Simulation summary

## SiFI₃ adsorbed on Ni-terminated δ-Ni₂Si(100) (axes b < a < c)
rev-vdW-DF2 results
smallest bond length between I of the adsorbate and Ni of the surface: 2.52 angstrom
F–Si bond length in the adsorbate: 1.61 angstrom
largest Si-I bond length inside the adsorbate: 2.52 angstrom